Calculated properties

[HSE06] a regular Si-Si bond with added H and OH near the interface of SiO2 on Si0.5Ge0.5(001) strained to Si, 1.6 Å into the Si0.5Ge0.5 from interface 1 (remark: one site in one model; its depth differs with its charge): net spin magnetic moment in charge state +2 = 0.00 Bohr magnetons
[HSE06 on r2SCAN geometries] amorphous In-Zn oxide (In:Zn = 1:2), O atom (bonded to 3 In and 1 Zn; 3.94 Å from the defect) at an O vacancy holding one H (charge +1; as H on metal; the missing O was bonded to 4 Zn; nearest metals Zn at 1.9 Å, Zn at 1.9 Å, Zn at 2.0 Å, Zn at 2.5 Å and Zn at 3.5 Å) (remark: such values missed their lab check; a learned potential made the glass): oxygen-17 quadrupolar coupling C_Q = -1.94 MHz
[PBEsol at r2SCAN's lattice] monoclinic ZrO2, nitrogen–lanthanum complex (N_O–La_Zr), charge 0, at a 4-fold site of O, C1 symmetry, local vibrational mode: the only one, mainly a stretch of O-N (remark: its lab check passed, but had no case like this; may lie within the host's longitudinal optical band): harm. freq. = 841 1/cm
[LAK with a full core hole on r2SCAN geometries] amorphous mixed oxide of indium, gallium and zinc in the atomic proportions 3:2:1, O atom (neighbours Ga at 1.81 Å (which has 4 O), Zn at 1.94 Å (3 O), In at 2.09 Å (5 O); 2.86 Å from the defect) at an O vacancy (charge 0; the missing O was bonded to 1 Ga and 3 Zn; nearest metals Zn at 1.6 Å, Ga at 1.7 Å, Zn at 2.3 Å, Zn at 2.5 Å and In at 3.2 Å), broadening of 1 eV, energy axis shifted so the ZnO peak matches experiment (remark: not checked against measurements; a learned potential made the glass): O K-edge XANES peak height (absolute cross section, peak 1 of 3) = 1.05 Mb, O K-edge XAS intensity at the top of peak 2 of 3 (as a cross section) = 0.84 Mb, O K-edge absorption cross section at the 3rd of 3 peaks = 0.43 Mb
[harmonic transition-state theory on RPBE//rev-vdW-DF2] reaction AlCpI2* → AlCpI* + I* on Al/Cu-terminated η2-CuAl(001) (axes b < c < a) (remark: an adsorbate's ring lies on the surface, and has nearly left its metal; the barrier may be too low, as DFT didn't follow the whole path): lg(k_fwd/s⁻¹) at 200 °C = 13.0, lg(k_fwd/s⁻¹) at 300 °C = 13.1, lg(k_fwd/s⁻¹) at 400 °C = 13.1
[RPBE//rev-vdW-DF2] step in which adsorbed cyclo[CH(CH3)CH2CH2CH2CH2] gives up H to the Si-terminated ZrSi2(021) surface (axes c < a < b), leaving cyclo[C(CH3)CH2CH2CH2CH2]* (remark: not checked against measurements): surface reaction energy ΔE, each adsorbate in its own cell = 0.01 eV
[ωB97M-V/SMD//B3LYP-D4] cleavage by aqueous HBr of the Ti–N bond in a Ti(OH)3-NHTi(OH)3 cluster modeling the oxidized surface of titanium nitride, pathway with the new ligand coordinating to the metal first, 3 additional explicit waters, preformed etchant complex at 1 mol/L (remark: this method missed its lab check; no saddle was found, so a constrained structure stands in for it; includes the metal's uptake of water; the metal may hold too few waters; forms with a further bridge, which can be much lower, were left out): electronic energy of TS2 (Ti-N bond cleavage) relative to the separated reactants = -96.7 kJ/mol
[DLPNO-CCSD(T)/CBS//B3LYP-D4 plus ωB97M-V/SMD solvation] NH3-facilitated reaction of water with GeH3-H that breaks the Ge–H bond in aqueous solution, 3 additional explicit water molecules, 1 M etchant, direct pathway without adduct formation (remark: this method missed its lab check; the change with temperature is unreliable; ωB97M-V's barriers for Ge and SiGe are far above those from measured etch rates): log₁₀(k_TST/s⁻¹) per bond (80 °C, [etchant] = 1 M) = -12.7
[optB88-vdW//rev-vdW-DF2] CH3NH(ads) → CH3N(ads) + H(ads) on Al-terminated Ni2Al3(10-11) (remark: not checked against measurements): surface reaction energy ΔE, each adsorbate in its own cell = -0.11 eV
[LDA on r2SCAN+rVV10 geometries] orthorhombic (Pca2_1) HfO2(001) ferroelectric capacitor with Mo-terminated MoN(0001) electrodes at zero bias, film: 8 cation layers, single domain, electrodes: NiAs-type MoN strained to film, interfaces: abrupt, polarization reference: cubic fluorite (remark: the same calculation in r2SCAN+rVV10 missed its lab check; the electrode is strained by up to 5.7%; includes any change in the interface's bonding): n-type Schottky barrier for P away from the electrode relative to P toward it = -0.62 eV
[HSE06] SiO2 on Si(001) with in-plane ε_xx = ε_yy = +1.5% (tensile), Si atom (bonded to 3 Si at 2.35 to 2.52 Å; 2.1 Å from the defect's centre; 8.6 Å into the Si from the interface) at a Si vacancy (charge 0; 7.6 Å into the Si from the interface) in a stack (remark: one small model of the interface): IAO partial charge on Si in the ground state = 0.01 e
[transition-state theory on HSE06-D3(BJ)//r2SCAN+rVV10] non-crystalline SiO2 bearing 4.1 surface OH groups per nm², reaction O-SiMe2Cl* + H2O → O-SiMe2(OH)* + HCl (co-reactant's ligand exchange; following O-H* + SiMe2Cl2 → O-SiMe2Cl* + HCl; the grafted Si is bonded to one O of the surface), simulation cell of area 1.45 nm² (remark: r2SCAN+rVV10 missed its lab check on barriers; one patch of a glass that a learned potential made): log10 of the reaction rate per free site (s⁻¹) from the gas phase at 1 Torr and 100 °C = -7.5, log10 of the reaction rate per free site (s⁻¹) from the gas phase at 1 Torr and 200 °C = -5.7, log10 of the reaction rate per free site (s⁻¹) from the gas phase at 1 Torr and 300 °C = -4.6, log10 of the reaction rate per free site (s⁻¹) from the gas phase at 1 Torr and 400 °C = -3.8, log_10 k(100 °C) for barrier crossing by the adsorbed reactant (k in s⁻¹) = -4.1, log_10 k(200 °C) for barrier crossing by the adsorbed reactant (k in s⁻¹) = -1.2
[r2SCAN] tantalum phosphide TaP (space group I41md), freestanding (001) thin film (t = 0.57 nm), asymmetric slab of 4 atomic layers, ordered F adlayer (9 atoms/nm²) on the Ta-terminated top surface, 300 K, transport along the lower-conductivity in-plane <100> direction (remark: not checked against measurements; for the clean film: magnetic here, unlike the bulk, perhaps spuriously; for the clean film: functionals differ widely on its moments): ballistic conductance normalised by that of the bare film for the same transport direction = 0.819
[r2SCAN] amorphous mixed oxide of indium, gallium and zinc in the atomic proportions 5:1:3, Ga atom (bonded to 4 O; 3.52 Å from the defect) at an O vacancy holding one H (charge -1; as H on metal; the missing O was bonded to 2 In and 2 Zn; nearest metals Zn at 1.7 Å, Zn at 2.0 Å, In at 2.3 Å, In at 2.4 Å and Ga at 3.5 Å) (remark: not checked against measurements; a learned potential made the glass; it may ionize in a larger cell; metals trap two of the electrons, and in HSE06 such forms are almost never as stable as charge +1; without the cell's charged background, about 0.2 eV higher per unit of positive charge; with the core hole its sign may differ): Ga 1s BE shift (initial state only) vs. mean Ga BE of the defect-free film = 0.40 eV, initial-state chemical shift of the Ga 1s XPS binding energy from the same atom's defect-free value = 0.20 eV
[PBEsol on r2SCAN geometries] WS2, recoiling S atom, 2H polytype, bonded to 3 W, 150-atom cell at 0 K, at r2SCAN+rVV10's lattice, kicked along [-1 0.24 0.76 0.03], 38° from pointing at a bonded neighbour, on a line that passes 0.9 Å from the S atom 3.0 Å ahead, one trajectory after a recoil of 20.6 eV (remark: not checked against measurements): maximum potential energy along the trajectory relative to the perfect crystal = 15.19 eV
[r2SCAN] Mo_Al at the (112)[1-10] symmetric tilt grain boundary in θ-CuAl2, segregation site: most compressed Al, boundary area per solute atom = 0.83 nm² (remark: not checked against measurements): solute binding energy relative to a substitutional site in bulk CuAl2, negative if bound = 0.11 eV
[r2SCAN molecular dynamics] rearranged amorphous InGaZnO4 with OH, then modified by replacing OH with Br (1.7 per nm²), recoil ejection of Br from the surface, Br bonded to 1 surface Ga atom and 0.85 Å lower than the highest atom, initial velocity along the outward normal, 1.16 nm² supercell, T = 0 K (remark: not checked against measurements; a learned potential made the glass): estimated kinetic energy remaining in the outward motion of Br once free of the surface, given a recoil of 5.108 eV = 0.23 eV, estimated kinetic energy remaining in the outward motion of Br once free of the surface, given a recoil of 5.894 eV = 1.16 eV
[r2SCAN+rVV10] lone Pt ad-atom on Nb(100) (remark: this method missed its lab check on barriers): surface migration energy by the hopping mechanism, easiest direction = 1.357 eV, E_a (exchange mechanism, adatom with surface atom) = 1.320 eV
[r2SCAN with a full core hole] non-crystalline Ga-Zn oxide of metal composition Ga:Zn = 1:2, O atom (neighbours Ga at 1.86 Å (which has 4 O), Ga at 1.88 Å (5 O), Zn at 1.96 Å (4 O)), undefected host, quenched structure no. 5, broadening width 1 eV, energies corrected to reproduce the experimental peak in ZnO (remark: not checked against measurements; a learned potential made the glass): O K-edge XANES peak height (absolute cross section, peak 1 of 3) = 1.31 Mb, O K-edge XAS intensity at the top of peak 2 of 3 (as a cross section) = 0.86 Mb, O K-edge absorption cross section at the 3rd of 3 peaks = 0.49 Mb
[r2SCAN] tantalum nitride Ta4N5 (space group I4/m), nitrogen-site osmium (Os_N), lowest-energy inequivalent site, rich limits bounded by the elemental phases or spontaneous vacancy formation, competing compounds not considered (remark: not checked against measurements): solution energy of Os under Ta-rich conditions, relative to bulk Os = 2.98 eV, solution energy of Os under N-rich conditions, relative to bulk Os = 4.54 eV
[RPBE//rev-vdW-DF2] decomposition of Al(CH3)2(Cp)* into Al(CH3)2* and (Cp)* on Al/Ru-terminated RuAl(110) (remark: further bonds break past the saddle): transition-state energy referenced to the vapour-phase reactant = -0.63 eV
[r2SCAN] amorphous mixed oxide of indium, gallium and zinc in the atomic proportions 1:4:1, O atom (bonded to 3 Ga; 3.02 Å from the defect) at an O vacancy (charge +2; the missing O was bonded to 2 Ga and 1 Zn; nearest metals Zn at 2.0 Å, Ga at 2.3 Å, Ga at 2.6 Å, In at 3.0 Å and Ga at 3.7 Å) (remark: not checked against measurements; a learned potential made the glass; includes a lasting rearrangement of the glass; without the cell's charged background, about 0.2 eV higher per unit of positive charge; with the core hole its sign may differ): O 1s BE shift (initial state only) vs. mean O BE of the defect-free film = -0.14 eV, initial-state chemical shift of the O 1s XPS binding energy from the same atom's defect-free value = 0.14 eV
[rev-vdW-DF2 with HSE06 band edges] gallium aluminum phosphide Ga3AlP4 (space group P-43m), interstitial tungsten atom (W_i), chemically ordered alloy, elemental reservoirs (Δμ_i = 0 for all species) (remark: a lower state may be missing; not checked against measurements): formation energy with the Fermi level at midgap = 4.63 eV, energetically most favorable charge state, Fermi level halfway between VBM and CBM = 0.00 e
[HSE06] Si2N2O (space group Cmc21), Al on Si's site next to P on Si's site, charge -1, spin 1/2, about C1 symmetry, nucleus: Al with 1 O at 1.78 Å and 3 N at 1.82 to 1.84 Å, part of the defect, 2.9 Å from the atom with the most spin (remark: this charge is never the stable one): quadrupole coupling constant C_Q(²⁷Al) = 6.07 MHz, nuclear quadrupole coupling asymmetry η = 0.19, spin density integrated over the atom's Voronoi cell = 0.002 electrons, atomic s spin population ρ_s (PAW sphere) = -0.001 electrons, N_p↑ − N_p↓ in the atom's PAW sphere = -0.002 electrons
[DD-RSH-CAM] cubic Y2O3 (space group Ia-3), yttrium-site iron (Fe_Y), at the 8a Wyckoff position with 6 O nearest neighbours, average distance 2.28 Å (remark: this charge state isn't settled): shortest Fe–O separation, defect charge +3 = 1.91 angstrom, Fe dopant offset from the lattice site at q = +3 = 0.31 angstrom
[ωB97M-V/C-PCM//B3LYP-D4] the aqueous cleavage of the Si-N bond of Si(NH2)2F-NHSiH3 (a cluster model of silicon nitride) by water (helped by H3PO4), 3 further explicit waters, etchant at 1 mol/L, an alternative to the lowest path found, associative path (remark: this method missed its lab check; ωB97M-V's Si-N barriers are far below those from measured etch rates): Δ‡G at 25 °C (greatest increase from the reactants or any preceding local minimum) = 64.8 kJ/mol
[r2SCAN] polar Pca2₁ HfO2 containing Y on 6.25% of cation sites together with compensating O-site vacancies on 1.56% of O sites, biaxially strained (+2%) (111) film, single Hf30Y2O63 SQS, coherent polarization reversal by exchange of the polar and nonpolar spacer layers (remark: the same calculation in r2SCAN+rVV10 missed its lab check; another path to the same state is lower; real films switch at far lower fields): intrinsic E_c from the steepest slope of the path (forward) = 11.9 MV/cm, ideal coercive field from the steepest point of the switching energy profile, backward = 10.5 MV/cm
[RPBE on r2SCAN geometries] NiSi (space group Pnma), Ir migration by the vacancy mechanism, on Ni's site, paired with a vacancy of Ni, axes b < a < c (remark: not checked against measurements): E_b(solute–vacancy), with E_b > 0 for attraction = 0.10 eV
[HSE06 ΔSCF on r2SCAN+rVV10 geometries] (0001) face of wurtzite-structure ZnO after hydroxylation, carrying 5.6 OH bridges per nm², C atom (in C5H7O2; bonded to 3 H and C; one of 2 alike) of reacted acetylacetone (enol) (split into C5H7O2 (on Zn) and H (on O)), θ = 0.92 nm⁻² (remark: not checked against measurements; the slab has an unscreened polarization field; other products may be lower): core-level C 1s binding-energy shift relative to C bonded to 3 H and C in gaseous Hacac, a mean over 2 such atoms = -2.02 eV
[RPBE on rescaled r2SCAN geometries] NbC (space group Fm-3m), interstitial F, F takes a site of C and pushes that atom out, under 1 bar each of HF and H2, if no compound forms (remark: not checked against measurements; the defect's cell may have distorted, which slightly raises its energy): log10 of the equilibrium concentration of dissolved F in atoms per host atom at 100 °C = -62.9, log10 of the equilibrium concentration of dissolved F in atoms per host atom at 400 °C = -36.3, log10 of the equilibrium concentration of dissolved F in atoms per host atom at 800 °C = -23.9
[HSE06 (partly with r2SCAN force constants) + T-matrix and Boltzmann transport] bixbyite In2O3 (space group Ia-3), indium-site barium (Ba_In), In site with S6 symmetry, charge state -1, free-carrier scattering neglected, defect concentration 1 × 10²⁰ cm⁻³ (remark: the same calculation in r2SCAN missed its lab check on dopants that give free carriers; the defect's scattering is probably a little low; rough, as an atom is too loosely held to be harmonic): 200 K lattice thermal conductivity = 15.5 W/(m K), 400 K lattice thermal conductivity = 7.88 W/(m K), 600 K lattice thermal conductivity = 5.58 W/(m K)
[r2SCAN-D4/SMD//B3LYP-D4] aqueous cleavage of the Si-O bond of Si(OH)3-OGe(OH)3 (a cluster model of SiGe's oxide) by HO2⁻ (keeping its O-O bond), associative pathway, 3 additional explicit waters, etchant concentration 1 mol/L (remark: this method missed its lab check): free energy of the pre-reaction complex with respect to the isolated reactants at 25 °C = -29.8 kJ/mol, activation free energy from the separated reactants to the first transition state (Si–O bond formation) at 25 °C = 8.4 kJ/mol, ΔG(INT) vs. separated reactants (adduct, 25 °C) = -6.0 kJ/mol, ΔG of TS2 vs. separated reactants (Si–O cleavage, 25 °C) = 25.2 kJ/mol, Gibbs free energy change from the separated reactants to the product complex at 25 °C = -18.1 kJ/mol